{"formula": "P4/mbm Hf3Ge2(111) on C2/m As2Te3(100)", "xc": "r2SCAN+rVV10 with HSE06 band edges", "remark": "this method failed a lab check: a barrier's change between two metals on one substrate", "electron Schottky barrier [eV]": 0.21, "hole Schottky barrier [eV]": 0.46}
{"formula": "ZrO2/monolayer MoTe2 heterojunction", "xc": "r2SCAN with hybrid band edges", "remark": "a learned potential made the glass; this method failed its lab check", "conduction-edge offset (ZrO2 relative to MoTe2) [eV]": 1.382, "valence-edge offset (barrier for holes) [eV]": 2.693}
{"formula": "Al2O3 with a Cr3Ag metal gate", "xc": "r²SCAN", "remark": "a learned potential made the glass; this method failed a lab check: effective work function on HfO₂", "effective work function [eV]": 4.110}
{"formula": "tetragonal TiAlN2(001) [rock salt (100)] on a tetragonal Pb2ZrTiO6(110) [perovskite (100)] substrate", "xc": "r2SCAN+rVV10", "d_min (film–substrate) [Å]": 2.00, "interfacial dipole energy [eV]": -1.40}
{"formula": "LaIr5/AlN(000-1) Schottky junction", "xc": "r²SCAN", "interfacial energy [J/m^2]": 1.24}
{"formula": "tetragonal Ti2N(210) on a hexagonal ZnO(10-10) substrate", "xc": "r2SCAN+rVV10", "remark": "this method failed a lab check: work of separation", "ideal work of separation (W_sep) [J/m^2]": 2.82}
{"formula": "In_Ge at the NiGe(101)/Ge(111) interface", "case": "1.79×10¹⁴ atoms/cm²", "xc": "r²SCAN", "remark": "an idealized interface; this method failed its lab check", "energy on the Ge site in the third NiGe atomic layer relative to the main interface site [eV]": 0.35, "E(Ge site, bulk NiGe) − E(main interface site) [eV]": 0.70}
{"formula": "P4/mmm MnPt(001) on P-421m BaTe3(001)", "xc": "r2SCAN+rVV10", "d_min (film–substrate) [Å]": 2.62, "interfacial dipole energy [eV]": 0.06}